ordered Ba0.5Ca0.5MgIn (#164); r2SCAN; electronic DOS at the Fermi energy 0.48 per eV per atom
BaCoZnP (#129); r2SCAN+rVV10; spectral width of the indefinite-permittivity range 0.00 eV; average interband ε₂ between 800 and 2500 nm 28
ZrRhCu2 (#139); r2SCAN; spectral reflectance R(λ) at 450 nm 56 %; spectral reflectance R(λ) at 550 nm 54 %; spectral reflectance R(λ) at 633 nm 49 %; spectral reflectance R(λ) at 650 nm 48 %
Ba2Zr6O13 (#12); r2SCAN; reflectance trough wavelength 590 nm; dip reflectivity R_dip 11 %
V3CAs (Cmcm); r2SCAN; interband ε_2 at 0.5 eV 63; interband ε_2 at 0.75 eV 59; interband ε_2 at 1 eV 46; interband ε_2 at 1.25 eV 29; interband ε_2 at 1.5 eV 30; interband ε_2 at 2 eV 24
Sc5Rh3 (#65); r2SCAN; average QTAIM atomic volume of Sc 11.6 Å3; average QTAIM atomic volume of Rh 28.8 Å3
Y2RuPt (P4/mmm); r2SCAN; spectral width of the indefinite-permittivity range 0.00 eV; average interband ε₂ between 800 and 2500 nm 35
K4SrU3O12 (#229); r2SCAN; elastic tensor component C11 222 GPa; elastic tensor component C12 45.0 GPa; elastic tensor component C44 31.8 GPa
La2Ag4GaAl3 (P-4m2); r2SCAN; reflectance trough wavelength 390 nm; dip reflectivity R_dip 35 %
LiCrCl4 (#74); r2SCAN+U shifted to the HSE06 gap; threshold energy for direct absorption of 1 per micrometer 3.89 eV; computed absorption onset energy minus bandgap 0.79 eV; threshold energy for direct absorption of 10 per micrometer 4.54 eV; coefficient of direct absorption for 589 nm light 0.00 per μm; ideal solar cell efficiency for a 0.5 μm thick absorber with direct absorption only 0.1 %
VNi14In (P4/mmm); r2SCAN; local magnetic moment on V -0.89 Bohr magnetons
SrLaCuTe2Se (#63); r2SCAN+rVV10; average QTAIM atomic volume of Sr 20.4 Å3; average QTAIM atomic volume of La 22.0 Å3; average QTAIM atomic volume of Cu 16.5 Å3; average QTAIM atomic volume of Te 41.8 Å3; average QTAIM atomic volume of Se 32.4 Å3
Ba2GeS4 (#62); r2SCAN+rVV10; m*_DOS (electrons) 0.93 mₑ; effective density of states in the conduction band at 300 K 2.2e+19 per cm³; energy separation between the two lowest conduction bands 0.09 eV; hole effective mass 0.88 mₑ; hole DOS effective mass 1.7 mₑ; valence-band effective DOS at 300 K 5.7e+19 per cm³
copper(II) hexafluorotitanate (#139); r2SCAN+U; magnitude of e²qQ/h at the Ti site 20.5 MHz; highest-frequency Ti NQR line 4.40 MHz
Rb2SrCu3F12 (#12); r2SCAN; average volume per atom 14.9 Å³ per atom
Ni3AuN (#65); r2SCAN; interband ε_2 at 0.5 eV 68; interband ε_2 at 0.75 eV 48; interband ε_2 at 1 eV 43; interband ε_2 at 1.25 eV 32; interband ε_2 at 1.5 eV 19; interband ε_2 at 2 eV 14
Li2AgSbS4 (#82); r2SCAN; average volume per atom 22.7 Å³ per atom
Sc3Pd4Ge4 (#71); r2SCAN; colour parameter L* 76; redness (a*) 1; CIELAB yellow-blue coordinate b* 1; CIELAB chroma C* 2
bismuth platinate (#227); r2SCAN shifted to the HSE06 gap; long-wavelength index of refraction 2.72; ε_∞ 7.38; RI at 589 nm 2.93; threshold energy for direct absorption of 1 per micrometer 2.48 eV; computed absorption onset energy minus bandgap 0.39 eV; threshold energy for direct absorption of 10 per micrometer 2.94 eV
LuOs2 (#194); r2SCAN; real part of the dielectric constant at a wavelength of 633 nm -2.0; imaginary part of the dielectric function at 633 nm 35
LiCaPuO5 (#15); r2SCAN+U; magnitude of e²qQ/h at the Ca site 6.52 MHz; highest-frequency Ca NQR line 1.38 MHz
Sc2NiPdBi2 (Pm); r2SCAN; bismuth 6s occupation number per atom 1.7; DOS-weighted average of E − E_VBM over occupied Bi 6s states -11.85 eV; bismuth 6p occupation number per atom 3.8; DOS-weighted average of E − E_VBM over occupied Bi 6p states -3.53 eV
Rb2KCd2Cl7 (I4/mmm); r2SCAN+rVV10; rubidium 4p occupation number per atom 6.0; DOS-weighted average of E − E_VBM over occupied Rb 4p states -8.84 eV; potassium 3p occupation number per atom 6.0; DOS-weighted average of E − E_VBM over occupied K 3p states -11.81 eV; cadmium 4d occupation number per atom 10; DOS-weighted average of E − E_VBM over occupied Cd 4d states -6.64 eV
Ca5Ag2Bi5 (#12); r2SCAN+rVV10; silver 4d occupation number per atom 9.9; occupied Ag 4d band centre relative to E_F -5.31 eV; bismuth 6s occupation number per atom 1.8; occupied Bi 6s band centre relative to E_F -11.01 eV; bismuth 6p occupation number per atom 4.4; occupied Bi 6p band centre relative to E_F -2.40 eV